Q: What does r²SCAN+rVV10//rev-vdW-DF2 give for an adlayer of WCp on Si-terminated tetragonal WSi2(112) (1.24 nm² cell) (remark: not checked against measurements)?
A: The integral formation energy per adsorbate at 0.8 nm⁻², W(s)/CH$_4$(g)/H$_2$(g) references is 4.37 eV, the integral formation energy per adsorbate at 1.6 nm⁻², W(s)/CH$_4$(g)/H$_2$(g) references is 4.38 eV, the integral formation energy per adsorbate at 2.4 nm⁻², W(s)/CH$_4$(g)/H$_2$(g) references is 4.45 eV, the integral formation energy per adsorbate at 3.2 nm⁻², W(s)/CH$_4$(g)/H$_2$(g) references is 4.48 eV and the integral formation energy per adsorbate at 4.0 nm⁻², W(s)/CH$_4$(g)/H$_2$(g) references is 5.08 eV.